Simulation summary

| formula | symmetry | case | method | remark | a_iso(¹⁷O) [MHz] | anisotropic part b of the ¹⁷O hyperfine interaction (A∥ = a_iso + 2b) [MHz] | ¹⁷O NQCC [MHz] | net spin within the atom's Voronoi cell [electrons] |
|---|---|---|---|---|---|---|---|---|
| alpha-quartz SiO2 | P3221 | N on O's site next to Sn on Si's site, charge 0, spin 1/2, about C1 symmetry, nucleus: O with 2 Si at 1.61 Å, 3.01 Å from the atom with the most spin | PBEsol on HSE06 geometries | - | -2.59 | -1.56 | -5.27 | 0.009 |
| baddeleyite-type HfO2 | - | Ru in an interstitial position, charge -1, spin 1/2, about C1 symmetry, nucleus: O with 3 Hf at 2.06 to 2.14 Å, 2.83 Å from the atom with the most spin | DD-PBE0 on HSE06 geometries | this charge is never the stable one | -12.9 | -3.37 | 1.05 | 0.030 |